{"compound": "CoMgO2", "space_group": "No. 166", "method": "PET-OMat-S (machine-learned potential)", "bulk modulus B0 [GPa]": 145}